| Formula | Space group | Case | Method | Remark | Result | expt. |
|---|---|---|---|---|---|---|
| HfTi<sub>5</sub>C<sub>3</sub>N<sub>3</sub> | Pm, monoclinic | - | DFT-PBE | - | cell volume per atom 10 Å^3/atom | - |
| NaSbS<sub>2</sub> | R-3m, rhombohedral | - | DFT-PBEsol | - | enthalpy of formation -0.7 eV/atom | - |
| MnNiAlSn | F-43m, cubic | - | DFT-PBE | - | cell volume per atom 16 Å^3/atom | - |
| AgCr<sub>2</sub>ReO<sub>8</sub> | I-4, tetragonal | - | PBE+U | - | lattice parameter a 5.018 angstrom; unit-cell parameter c 11.95 angstrom | - |
| Re<sub>2</sub>Cr | P-3m1, trigonal | +1.2% biaxial strain in the (10-10) plane | DFT-PBEsol | - | cell volume per atom 14 Å^3/atom | - |
| Na<sub>3</sub>ScI<sub>6</sub> | Fm-3m, cubic | at 4.5 GPa | DFT-PBEsol | - | cell volume per atom 34 Å^3/atom | - |
| In<sub>2</sub>GaTe<sub>2</sub>Se | Immm, orthorhombic | at 2 GPa | DFT-r2SCAN | - | electronic DOS in a window of about ±0.2 eV centered on the Fermi energy 0.332 states/eV per atom | - |
| monoclinic InSe | - | - | PET-MAD-S 1.6+D3(BJ) (machine-learned potential) | doubtful: it relaxed to a cell whose proportions differ from the given one's by over 8% | cell volume per atom 27 Å^3/atom | - |
| ordered ScIn<sub>0.5</sub>Ga<sub>0.5</sub>O<sub>3</sub> | R3, rhombohedral | +1.5% biaxial strain in the (0001) plane, other dimensions held | DFT-r2SCAN | doubtful | m<sub>h</sub>* (harmonic average over directions) 2.427 m0 | - |
| AlBN2 | P3m1 | - | PET-OMat-S+D3(BJ) (machine-learned potential) | - | cell volume per atom 8 Å^3/atom | - |
| TiSiO<sub>4</sub> | Cmmm, orthorhombic | - | DFT-PBE | - | m<sub>e</sub>* 0.83 m0 | - |
| MnZnO2 | Cm | - | DFT-PBE | - | highest spin magnetic moment among all atomic sites 4.616 Bohr magnetons | - |
| ice VIII (H<sub>2</sub>O) | - | +0.5% biaxial strain in the (001) plane | GW (G0W0 from PBE) | - | calculated lowest direct bandgap 8.863 eV | unstrained H2O (ice, P63/mmc): optical gap 7.4 eV (ultraviolet absorption edge) |
| PbSi2N4 | I-42d | - | DFT-PBE | doubtful | m<sub>h</sub>* (harmonic average over directions) 2.315 m0 | - |
| ZnCdHgSe<sub>3</sub> | P3m1, trigonal | - | DFT-r2SCAN | - | θ<sub>D</sub> from the mean sound velocity 185.7 K | - |
| ordered Ge<sub>0.5</sub>Si<sub>0.5</sub>O<sub>2</sub> | Cmmm, orthorhombic | +2% uniaxial strain along [100], other dimensions held | GW (G0W0 from PBE) | - | calculated VBM–CBM gap 4.8 eV | - |